DFT results

Compound	Case	Theory	Remark	Solute binding energy at the most stable site relative to a substitutional site in bulk NiSi$_2$, negative if bound [eV]
S_Ni substitutional defect at the coincidence interface of NiSi$_2$(111) terminated by Si and TiN(111) terminated by N	area per solute 0.88 nm², supercell with 7:12 surface cells, rotation angle 10.9°, in-plane strains in TiN of -2.8% and -2.8%	DFT (PBEsol)	not checked against measurements; an idealized interface, with no sites tried inside the TiN	-3.17